Simulation summary

r2SCAN predicts that the neutral aluminum vacancy (V<sub>Al</sub>) in AlCrN<sub>2</sub>Ti<sub>4</sub> (P-6m2) (vs. pure elements, 32 atoms/cell) has a formation energy E<sub>f</sub> of 3.18 eV.

LDA gives BaYAg2 (P4/mmm) a D(E) averaged from about 0.2 eV below to about 0.2 eV above E<sub>F</sub> of 0.887 states/eV per atom and a mean magnitude of the group velocity on the Fermi surface of 4.024 10⁵ m/s.

r2SCAN-L predicts that the neutral antimony vacancy (V<sub>Sb</sub>) (site 3 of 4) in Al<sub>2</sub>Ga<sub>5</sub>Sb<sub>7</sub> (P1) (vs. pure elements, 28 atoms/cell) (remark: doubtful: it includes the strain energy of another functional's geometry) has a formation energy E<sub>f</sub> of 3.20 eV.

r2SCAN+SOC predicts that AsCaNNi (P4/nmm) has a D(E) averaged from about 0.4 eV below to about 0.4 eV above E<sub>F</sub> of 0.364 states/eV per atom.